Calculated properties

1. OH-terminated α-cristobalite SiO$_2$(101) with 4.9 single Si-OH groups per nm², band of the antisymmetric C-H stretch of CH3 bonded to O (6 modes per cell) at the reacting site after the step Hf-O-H* + Ti(OMe)4 → Hf-O-Ti(OMe)3* + MeOH (earlier: HfCl4 binds at O-H and loses Cl as HCl, then H2O replaces the grafted group's Cl with OH, releasing HCl (three times)), computational cell 1.6 nm² in area: DFT (PBEsol) (remark: not checked against measurements; the product may have lower forms) surface-normal component of the infrared intensity per cell 18 km/mol